Computed values

[PBEsol] N-doped Σ9 (221)[1-10] symmetric tilt grain boundary of fcc Cu, 0.77 nm² per solute atom (remark: only its sign in r2SCAN was checked against measurements): Rice-Wang change in the work of separation per solute atom (negative if embrittling) (solute at its most stable site on either fracture surface) = -0.36 eV
[HSE06 on r²SCAN geometries] amorphous InGaZnO4, Ga atom (with a share of the trapped electrons; neighbours O at 1.87, 1.88 and 1.98 Å; nearest metal Ga at 2.53 Å; 1.46 Å from the defect) at an O vacancy (charge 0; the missing O was bonded to 2 Ga and 1 Zn; nearest metals Ga at 1.4 Å, Ga at 1.5 Å, Zn at 2.8 Å, In at 2.9 Å and In at 3.4 Å) (remark: such values missed their lab check; a learned potential made the glass; includes a lasting rearrangement of the glass): quadrupole coupling C_Q of ⁷¹Ga = 16.1 MHz, field-gradient asymmetry η = 0.75